Crystal; Symmetry; Functional; Result
Mo₄Ir₃Pt; Fmm2; SevenNet-l3i5 (machine-learned potential); lowest optical phonon frequency at Γ (imaginary shown as negative) 64.19 1/cm
ordered Nb₀.₄Ta₀.₆; C2/m; HISS; atomic volume 18.1 Å³/atom